| Crystal | Space group | Method | Compression modulus [GPa] |
|---|---|---|---|
| Co6ZnGaSn4 | P6/mmm | PET-OMat-S (machine-learned potential) | 114 |
| Ga4AlInAs2Sb4 | C2 | PET-OMAD-S (machine-learned potential) | 52 |
| TaAlW2 | Fm-3m | PBEsol | 232 |
| TiZnNi6 | Cmmm | SevenNet-0 (machine-learned potential) | 200 |
| ZnGePAs | R3m | PET-OMAD-S (machine-learned potential) | 66 |
| CN2OS2 | P212121 | HSE06+D3(BJ) | 10 |
| Cd2SePo | I-42d | PBEsol | 43 |
| AgIn2S3I | Cm | PBEsol | 31 |
| Hg2Zn5S5Te2 | R3m | Stillinger-Weber (force field) | 94 |
| SrAuZn2Ga | I4mm | PBEsol | 69 |
| YPt2B2C | I4/mmm | PET-OMat-S (machine-learned potential) | 205 |
| GaAl3N4 | Pm | PBEsol | 199 |